DFT results

## Pb2HfNbO6 (I4mm)
AM05 results
density of states within about 0.2 eV of the Fermi level: 0.397 states/eV per atom

## PtNi3Ge2Si2 (Pm, monoclinic), uniaxially strained by +0.5% along [010]
PBE results
calculated band gap: 0.00 eV

## InAlAsSb (Pmm2, orthorhombic), uniaxially strained by +3.6% along [001]
PBEsol results
remark: without LO-TO splitting
highest zone-center phonon: 324 cm⁻¹

## lead hafnium titanium oxide Pb2HfTiO6 (P4mm, tetragonal), (110)-plane biaxial strain: -1.6%
PBEsol results
hole mass (harmonic mean over directions): 0.471 m_e
energy relative to the unstrained cell: 5.783 meV/atom
mean in-plane stress, positive in tension: -4.236 GPa